Computed values

Si2CN4 [Aea2], Pd on C's site
functional: HSE
Pd–N nearest-neighbour bond length for charge -1: 1.76 Å
Pd off-site displacement, q = -1: 0.45 Å
Pd–N nearest-neighbour bond length for charge -2: 1.80 Å
Pd off-site displacement, q = -2: 0.58 Å
Pd–N nearest-neighbour bond length for charge -3: 2.03 Å
Pd off-site displacement, q = -3: 0.85 Å

InAl7N8 [Cm], substitutional Pd impurity at the Al site, an ordered alloy, on the 2a site with 4 N neighbours at a mean 1.91 Å
functional: DD-RSH-CAM
Pd–N nearest-neighbour bond length for charge -1: 2.16 Å
Pd off-site displacement, q = -1: 0.02 Å
Pd–N nearest-neighbour bond length for charge -2: 2.19 Å
Pd off-site displacement, q = -2: 0.09 Å
Pd–N nearest-neighbour bond length for charge -3: 2.24 Å
Pd off-site displacement, q = -3: 0.46 Å